Crystal & Symmetry & System & Method & Remark & Maximum zone-center phonon frequency (no LO-TO splitting) [cm-1] \\
\hline
Fe$_{2}$Co$_{3}$Pt$_{2}$Ni & No. 38 & - & EAM (force field) & doubtful: it relaxed to a cell whose proportions differ from the given one's by over 8%; without LO-TO splitting & 328 \\
Sn$_{4}$CdS$_{4}$Te & No. 87 & - & SevenNet-l3i5 (machine-learned potential) & without LO-TO splitting & 199 \\
Ca$_{8}$Zn$_{6}$AlCd & No. 65 & - & PET-OMat-S (machine-learned potential) & without LO-TO splitting & 213 \\
Ag$_{2}$SbOF$_{5}$ & No. 44 & - & AM05 & without LO-TO splitting & 685 \\
ordered MgS$_{0.5}$Se$_{0.25}$Te$_{0.25}$ & No. 156 & -1% biaxial strain in the (0001) plane & DFT-PBEsol & without LO-TO splitting & 362 \\
Mn2Fe5Pd3 & P2/m & - & MACE-MPA-0 (machine-learned potential) & without LO-TO splitting & 246 \\
Sc4Sb2GeP & P-3m1 & - & MACE-MPA-0 (machine-learned potential) & without LO-TO splitting & 297 \\
GdAgO2 & P63/mmc & - & SevenNet-l3i5 (machine-learned potential) & without LO-TO splitting & 613 \\
PbHg$_{2}$Zn$_{2}$Se$_{5}$ & No. 160 & - & PET-OMat-S (machine-learned potential) & without LO-TO splitting & 202 \\
TiCo$_{2}$Sn & No. 123 & -0.5% biaxial strain in the (001) plane & DFT-PBEsol & without LO-TO splitting & 271 \\
In4Al3NSb6 & R3m & - & PET-OMat-S (machine-learned potential) & without LO-TO splitting & 473 \\
Ni2FeCo & I-4m2 & - & MEAM (force field) & without LO-TO splitting & 303 \\
Ca$_{2}$Fe$_{2}$Cu & No. 71 & - & DFT-PBEsol & not the ground state; without LO-TO splitting & 247 \\
Ba$_{4}$Pd & No. 221 & - & HISS & without LO-TO splitting & 87 \\
Zr$_{3}$Pt$_{4}$As$_{4}$ & No. 121 & - & r2SCAN+D3(BJ) & without LO-TO splitting & 256 \\
KNi$_{2}$Te$_{2}$ & No. 139 & - & vdW-DF3-opt1 & without LO-TO splitting & 217 \\
FePdPt$_{2}$Ni$_{4}$ & No. 115 & - & PET-OMat-S (machine-learned potential) & without LO-TO splitting & 248 \\
CsLiZnTe$_{2}$ & No. 119 & - & DFT (LDA) & without LO-TO splitting & 364 \\
C$_{6}$H$_{14}$O$_{5}$ & No. 5 & at 4.5 GPa & PET-OMat-S+D3(BJ) (machine-learned potential) & without LO-TO splitting & 3080 \\
Mn8Zn & I4/mmm & - & PET-OMat-S (machine-learned potential) & without LO-TO splitting & 293 \\
KO$_{3}$Br & No. 11 & on the lattice of KO3Cl & DFT-PBEsol & without LO-TO splitting & 806 \\
Ag3AuCd2Ge2S4Se4 & C2 & - & PET-MAD-S 1.6 (machine-learned potential) & without LO-TO splitting & 357 \\
Ga$_{2}$Al$_{3}$B$_{3}$As$_{8}$ & No. 187 & - & MACE-MPA-0+D3(BJ) (machine-learned potential) & without LO-TO splitting & 618 \\
RbReF$_{6}$ & No. 225 & - & DFT-PBEsol & without LO-TO splitting & 676 \\